InAl3As4 in P-43m, Pd on Al's site, an ordered alloy / G₀W₀@r2SCAN + r2SCAN relaxation energies (remark: less sure for a partly filled d or f shell; may be too deep; not converged with the cell's size; not checked against measurements) / charge-state transition level (+/0) referenced to the VBM: 0.55 eV